Calculated properties

Compound  System  Theory  Remark  Quadrupole coupling C_Q of ¹¹⁵In [MHz]  Field-gradient asymmetry η
amorphous InGaZnO<sub>4</sub> with a low mass density of 5.24 g cm⁻³  In atom (bonded to 5 O at 2.05 to 2.23 Å), defect-free, quenched sample 3  r²SCAN  such values missed their lab check, which had only other elements; a learned potential made the glass  -265  0.47
amorphous In-Zn oxide (In:Zn = 1:1)  In atom (with a share of the trapped electrons; neighbours O at 2.06, 2.20, 2.43 and 2.46 Å; nearest metal Zn at 2.79 Å; 1.67 Å from the defect) at an O vacancy (charge 0; the missing O was bonded to 1 In and 3 Zn; nearest metals In at 1.7 Å, Zn at 1.7 Å, Zn at 1.7 Å, Zn at 2.6 Å and Zn at 3.3 Å)  r²SCAN  such values missed their lab check, which had only other elements; a learned potential made the glass; the sign means little, as η is near 1  294  0.98
amorphous In-Ga oxide (In:Ga = 3:1)  In atom (with a share of the trapped electrons; neighbours O at 2.14, 2.17, 2.19 and 2.22 Å; nearest metal In at 2.71 Å; 3.7 Å from the defect) at an O vacancy holding one H (charge -1; as H on metal; the missing O was bonded to 2 In and 2 Ga; nearest metals Ga at 2.0 Å, In at 2.2 Å, In at 2.4 Å, Ga at 2.5 Å and Ga at 3.3 Å)  HSE06 on r2SCAN geometries  such values missed their lab check, which had only other elements; a learned potential made the glass; it may ionize in a larger cell; metals trap two of the electrons, and in HSE06 such forms are almost never as stable as charge +1; includes a lasting rearrangement of the glass; the sign means little, as η is near 1  -241  0.98